Calculations on triclinic Bi4(P2Se6)3 (space group P-1, no. 2) with r2SCAN+rVV10 yield a bulk modulus of 24 GPa.

With r2SCAN+rVV10, we obtain for tetragonal CuGaGeS4 (space group I-4, no. 82) a bulk modulus of 56 GPa.